First-principles data

crystal & symmetry & case & method & remark & result \\
\hline
MgPb$_4$Se$_5$ & R3m & - & GGA-PBEsol & doubtful & mean high-frequency relative permittivity 8.235; long-wavelength index of refraction (isotropic average) 2.870 \\
MgZnGeSe$_2$S$_2$ & C2 & - & r²SCAN & - & mean high-frequency relative permittivity 5.603; long-wavelength index of refraction (isotropic average) 2.367 \\
InAlMo$_2$O$_8$ & P$\bar{3}$m1 & - & LDA & - & mean high-frequency relative permittivity 3.643; long-wavelength index of refraction (isotropic average) 1.909; refractive index difference n$_e$ − n$_o$ -0.087 \\
Ba2BO3Br & P321 & - & GGA-PBEsol & - & mean high-frequency relative permittivity 3.029; long-wavelength index of refraction (isotropic average) 1.740; refractive index difference n$_e$ − n$_o$ -0.026 \\
AgAlSeS & I2$_1$2$_1$2$_1$ & - & GGA-PBEsol & - & mean high-frequency relative permittivity 6.746; long-wavelength index of refraction (isotropic average) 2.597 \\
LaBiInS$_4$Cl & Cm & - & r2SCAN+D3(BJ)-ATM & - & mean high-frequency relative permittivity 7.617; long-wavelength index of refraction (isotropic average) 2.760 \\
KNa$_2$POS$_3$ & Cm & pressure: 1.5 GPa & SOGGA & - & mean high-frequency relative permittivity 3.588; long-wavelength index of refraction (isotropic average) 1.894 \\
Ag2SiTeO6 & R3 & - & r²SCAN & doubtful & mean high-frequency relative permittivity 4.151; long-wavelength index of refraction (isotropic average) 2.038 \\
scheelite-type lutetium vanadate & I4$_1$/a & (110) plane strained biaxially by -0.5% & r2SCAN+D3(BJ)-ATM & - & mean high-frequency relative permittivity 4.864; long-wavelength index of refraction (isotropic average) 2.206 \\
Ba$_2$LaTaO$_6$ & R$\bar{3}$ & - & GGA-PBEsol & - & mean high-frequency relative permittivity 4.734; long-wavelength index of refraction (isotropic average) 2.176; refractive index difference n$_e$ − n$_o$ -0.032 \\
Ba$_2$BiSbO$_2$Te$_3$ & Cm & - & r²SCAN & doubtful & mean high-frequency relative permittivity 11.08; long-wavelength index of refraction (isotropic average) 3.328 \\
CaSO$_2$ & Aea2 & - & r²SCAN & - & mean high-frequency relative permittivity 3.949; long-wavelength index of refraction (isotropic average) 1.987 \\
Sc$_4$N$_2$O$_3$ & C2/m & - & r2SCAN+D3(BJ)-ATM & - & mean high-frequency relative permittivity 5.400; long-wavelength index of refraction (isotropic average) 2.324 \\
La$_2$C$_2$N$_4$ClF & Pm & - & r²SCAN & - & mean high-frequency relative permittivity 4.123; long-wavelength index of refraction (isotropic average) 2.030 \\
CaPb$_2$SnTe$_4$ & P4/mmm & keeping the SrPb$_2$SnTe$_4$ lattice & GGA-PBEsol & doubtful & mean high-frequency relative permittivity 24.07; long-wavelength index of refraction (isotropic average) 4.906 \\
Sr$_2$TlInBr$_5$Cl & P1 & - & r²SCAN & - & mean high-frequency relative permittivity 3.241; long-wavelength index of refraction (isotropic average) 1.800 \\
Al2Si2AsP & Cm & - & SOGGA & doubtful & mean high-frequency relative permittivity 10.91; long-wavelength index of refraction (isotropic average) 3.304 \\
BaMgLa2O5 & Immm & - & GGA-PBEsol & - & mean high-frequency relative permittivity 4.618; long-wavelength index of refraction (isotropic average) 2.149 \\
SrCdNBr & R-3m & - & GGA-PBEsol & doubtful & mean high-frequency relative permittivity 6.551; long-wavelength index of refraction (isotropic average) 2.560 \\
Mg$_2$Zn$_4$Se$_3$S$_2$Te & P1 & - & SOGGA & - & mean high-frequency relative permittivity 6.314; long-wavelength index of refraction (isotropic average) 2.513 \\
Cs$_2$Rb$_2$BeAsP & R3m & (0001) plane strained biaxially by +1.5% & r²SCAN & doubtful & mean high-frequency relative permittivity 4.334; long-wavelength index of refraction (isotropic average) 2.082 \\
BaO$_4$I$_2$ & Ccce & - & r2SCAN+D3(BJ)-ATM & doubtful & mean high-frequency relative permittivity 4.055; long-wavelength index of refraction (isotropic average) 2.014 \\
Tl$_2$BaSn$_2$Te$_4$ & C2/m & - & GGA-PBEsol & doubtful & mean high-frequency relative permittivity 17.89; long-wavelength index of refraction (isotropic average) 4.229 \\
CsRbAu$_2$Cl$_2$F$_4$ & Cm & - & GGA-PBEsol & - & mean high-frequency relative permittivity 2.671; long-wavelength index of refraction (isotropic average) 1.634 \\
ScTlSnBr$_6$ & P312 & [1$\bar{1}$00] axis strained uniaxially by -0.75% & r²SCAN & - & mean high-frequency relative permittivity 4.139; long-wavelength index of refraction (isotropic average) 2.034 \\
BeZn$_3$Te$_4$ & P$\bar{4}$3m & - & GGA-PBEsol & - & mean high-frequency relative permittivity 8.619; long-wavelength index of refraction (isotropic average) 2.936; refractive index difference n$_e$ − n$_o$ 0.000 \\
Cs$_2$Ca$_2$SbBi & P4mm & - & AK13 & - & mean high-frequency relative permittivity 5.206; long-wavelength index of refraction (isotropic average) 2.282 \\
ScAsS3Se & P1 & on the lattice of GaAsS3Se & r2SCAN+D3(BJ) & - & mean high-frequency relative permittivity 6.395; long-wavelength index of refraction (isotropic average) 2.529 \\
Y2H2SOSe2 & Pm & - & AM05 & - & mean high-frequency relative permittivity 6.122; long-wavelength index of refraction (isotropic average) 2.474 \\
B$_2$CS & I$\bar{4}$2d & - & GGA-PBEsol & doubtful & mean high-frequency relative permittivity 7.909; long-wavelength index of refraction (isotropic average) 2.812 \\
CsK$_2$TeH & P4/mmm & - & GGA-PBEsol & - & mean high-frequency relative permittivity 4.159; long-wavelength index of refraction (isotropic average) 2.039; refractive index difference n$_e$ − n$_o$ 0.001 \\
Sr$_2$La$_2$Ag$_2$Se$_5$S & C2/m & - & r²SCAN & - & mean high-frequency relative permittivity 6.514; long-wavelength index of refraction (isotropic average) 2.552 \\